LDA predicts that α-In2Se3-type In2Se2Te QL, atomic order Se-In-Te-In-Se (bottom first) (in a form that is polar, but stacked as AbBaC, on its own relaxed lattice) (remark: not checked against measurements; rough, as the gap is nearly or fully closed; the gap closes away from the polar form, so it's sensitive to the k-mesh) has a ΔE relative to the polar phase of 7.29 meV per 5-atom cell.
DD-r2SCAN gives C on O's site next to La on Hf's site in HfO2 (space group Pca21) (in its lowest form at each charge) (remark: not checked against measurements) a defect relaxation volume in charge state -1 at EF = E_VBM of 17.0 Å^3, a relaxation volume ΔV_rel of the -1 charge state, Fermi energy at the conduction band edge of 15.2 Å^3, a sensitivity of the defect formation energy to biaxial tensile strain in the (001) plane, charge state -1, electron chemical potential at the VBM of -234 meV/% and a ∂E_form/∂ε for [100] uniaxial loading with free lateral relaxation, tensile strain positive, charge -1, Fermi energy at the VBM of -105 meV/%.
HSE06 predicts that Hg_Ti in rutile titanium dioxide (charge -1, spin 1/2, about Ci symmetry, nucleus: Hg with 6 O at 2.11 to 2.31 Å, part of the defect and with the most spin) (remark: this charge is never the stable one) has a spin density integrated over the atom's Voronoi cell of 0.256 electrons, a s-orbital spin population in the atom's PAW sphere of -0.022 electrons, a l = 1 component of the spin population in the atom's PAW sphere of -0.018 electrons and an atomic d spin population ρd (PAW sphere) of 0.280 electrons.
HSE06 gives P_i in cubic boron nitride (in the lowest-energy configuration along its migration path) (remark: a rival form or path lies close; not checked against measurements) an algebraically smallest eigenvalue of Pij, the elastic dipole tensor, in the +1 charge state with EF at the valence-band edge (positive if the crystal expands) of 22.3 eV, an intermediate principal value of the elastic dipole tensor (positive = expansive) for charge state +1, Fermi level at the VBM of 36.8 eV and a most positive principal value of the elastic dipole tensor for charge state +1, Fermi level pinned at the VBM (positive for an expansive defect) of 65.1 eV.
r2SCAN on HSE06 geometries predicts that Ni_Si in 3C-silicon carbide (space group F-43m) (3C polytype, charge -1, spin 3/2, about Td symmetry, nucleus: Ni with 4 C at 1.98 Å, part of the defect and with the most spin) (remark: not checked against measurements) has a NQCC of ⁶¹Ni of 0.00 MHz.
PBEsol ΔSCF on r2SCAN+rVV10 geometries gives an O atom (in C5HF6O2; bonded to C, and to In of the surface; one of 2 alike) of reacted hexafluoroacetylacetone (enol) (split into C5HF6O2 (on In) and H (on O)) on fluorinated bixbyite In2O3(111), with 3.4 bridging F per nm² (coverage 0.56 per nm²) (remark: its lab check passed, but had no case like this; other products may be lower) an O 1s core ionization energy (relative to the vacuum level of the surface with no adsorbate, calibrated using one experimental peak) of 537.66 eV and an O 1s CLS relative to the substrate component of 2.08 eV.
r²SCAN gives B at a vacancy trap site in niobium (space group Im-3m) (B coordinated by 11 Nb) a Bader charge on B of -1.24 e and a Bader atomic volume of boron of 15.4 Å^3.
optB86b-vdW on r2SCAN geometries predicts that Pd_N in vanadium nitride (space group P-6m2) (Δμi ≤ 0 and vacancy E_f ≥ 0 as the only bounds on the rich limits, no limits from other compounds) (remark: not checked against measurements) has a dissolution energy of Pd from bulk Pd (V-rich) of 7.02 eV and a dissolution energy of Pd from bulk Pd (N-rich) of 9.75 eV.
B2GP-PLYP-D3(BJ)//ωB97X-D3(BJ) gives the gas-phase dissociative electron attachment e⁻ + Nb(O)H(OiPr)2 → Nb(O)H(OiPr)⁻ + OiPr (remark: not checked against measurements; a ground state's spin is unsure) a minimum energy thermochemically required for the reaction at 0 K of 4.11 eV.
ωB97M-V/SMD//B3LYP-D4 gives Ge-O bond breaking in the cluster Ge(GeH3)(OH)2-OGeH3, modelling the native oxide of germanium, by HF in aqueous solution (extra explicit waters: 3, etchant: 1 M, mechanism: associative) (remark: this method missed its lab check) a ΔE‡_elec(gas) contribution to ΔG‡ (25 °C) of 1.6 kJ mol⁻¹, a continuum solvation component of the Gibbs free energy barrier at 25 °C of -6.3 kJ mol⁻¹, a zero-point energy contribution to the Gibbs free energy of activation at 25 °C of 7.3 kJ mol⁻¹, a thermal correction to ΔH‡ at 25 °C (ZPE not included) of 1.1 kJ mol⁻¹ and a ΔG‡ − ΔH‡ at 25 °C (entropic term, −TΔS‡) of 50.8 kJ mol⁻¹.
DD-PBE0 on HSE06 geometries gives Ru on Ge's site in diamond-cubic Ge (space group Fd-3m) (at the measured lattice, charge -1, spin 1/2, about C3v symmetry, nucleus: Ru with 4 Ge at 2.34 to 2.37 Å, part of the defect and with the most spin) (remark: transition-metal guests' couplings missed their lab check; sensitive to the k-mesh; rough, as it's sensitive to the k-mesh; the orbital term is left out, and may be large) a ¹⁰¹Ru Fermi-contact hyperfine parameter of 7.58 MHz and a dipolar hyperfine coupling T of ruthenium-101 (A∥ = a_iso + 2T) of -18.7 MHz.
r2SCAN ΔSCF on r2SCAN+rVV10 geometries gives a Zn atom (in C2H5Zn; bonded to C, and to 3 F of the surface) of reacted ZnEt2 (split into C2H5Zn (on F) and C2H5 (on Al)) on AlN(0001) with 3/4 ML of F (1 ML = one per top-layer Al atom) (adsorption density 1.00 nm⁻²) (remark: its lab check passed, but had no case like this; the slab has an unscreened polarization field; the slab's own field lowers the top's lines by roughly 0.55 eV against the substrate's; its calibration, in a metal, may not carry over; other products may be lower) a Zn 2p3/2 core ionization energy (relative to the vacuum level of the surface with no adsorbate, calibrated using one experimental peak) of 1027.88 eV.